Calculated properties

Crystal  Space group  Method  Result
CuO8W2Y  No. 13  HSEsol  ΔE_f -2.35 eV/atom
Ba2LiO4Sc  No. 123  r2SCAN  bulk modulus 80 GPa
BFeLa  No. 129  r2SCAN+rVV10  exfoliation energy per unit area 73.32 meV Å⁻²
GeSe4Sr2  No. 11  r2SCAN+rVV10  net spin moment 0.00 Bohr magnetons per atom